DFT results

MoFeNi₂P₂ (#38), -1% equibiaxial strain in (001)
functional: PBEsol
maximum first-shell Fe–neighbour separation r_max: 2.713 angstrom
out-of-plane strain ε⊥ for the (001) orientation: 1.007 %

Fe3CoNi8 (Pmmm), -1.5% biaxial strain in the (100) plane
functional: PBEsol
maximum first-shell Fe–neighbour separation r_max: 2.472 angstrom
out-of-plane strain ε⊥ for the (100) orientation: 1.701 %

MnFeB₈ (#10), uniaxial strain ε = -2% along [001]
functional: PBE
maximum first-shell Fe–neighbour separation r_max: 2.253 angstrom
⟨ε⊥⟩: 0.357 %

MnFe₂Pt (#25), uniaxial strain ε = -3% along [010]
functional: PBE
maximum first-shell Fe–neighbour separation r_max: 3.240 angstrom
⟨ε⊥⟩: 1.334 %

Fe₄Ni (#69), -2% equibiaxial strain in (001)
functional: PBEsol
maximum first-shell Fe–neighbour separation r_max: 2.433 angstrom
out-of-plane strain ε⊥ for the (001) orientation: 1.557 %

Fe₂Co₃Ni₃ (#69)
functional: PBEsol
maximum first-shell Fe–neighbour separation r_max: 2.471 angstrom

FeNiB (#46), +2.4% equibiaxial strain in (001)
functional: PBEsol
maximum first-shell Fe–neighbour separation r_max: 2.776 angstrom
out-of-plane strain ε⊥ for the (001) orientation: -2.146 %

CoFe2 (Fmmm)
functional: PBE
maximum first-shell Fe–neighbour separation r_max: 2.480 angstrom

Fe₃Pt₂Ni₅ (#12), +3% equibiaxial strain in (001)
functional: PBE
maximum first-shell Fe–neighbour separation r_max: 2.733 angstrom
out-of-plane strain ε⊥ for the (001) orientation: -3.686 %

BaFe₂S₃ (#63)
functional: PBE
remark: doubtful
maximum first-shell Fe–neighbour separation r_max: 2.175 angstrom

VFeP₂S₆ (#5), at a pressure of 2 GPa
functional: rVV10
maximum first-shell Fe–neighbour separation r_max: 2.662 angstrom
relative change in volume ΔV/V0: -4.862 %

Mn3Fe3Ga2 (C2/m), +0.8% biaxial strain in the (010) plane
functional: PBEsol
maximum first-shell Fe–neighbour separation r_max: 2.608 angstrom
out-of-plane strain ε⊥ for the (010) orientation: -1.271 %

Fe₅Co₃ (#12), +2.4% equibiaxial strain in (001)
functional: PBEsol
maximum first-shell Fe–neighbour separation r_max: 2.486 angstrom
out-of-plane strain ε⊥ for the (001) orientation: -1.757 %

Li₂MnFeO₄ (#3), uniaxial strain ∥ [010]: +1.5%, transverse dimensions constant
functional: PBEsol
remark: doubtful
maximum first-shell Fe–neighbour separation r_max: 2.125 angstrom

FeSe (Cmme), +3% uniaxial strain along [010]
functional: rev-vdW-DF2
maximum first-shell Fe–neighbour separation r_max: 2.667 angstrom
⟨ε⊥⟩: -0.629 %

Fe₄Co₃Ni (#65)
functional: PBEsol
maximum first-shell Fe–neighbour separation r_max: 2.848 angstrom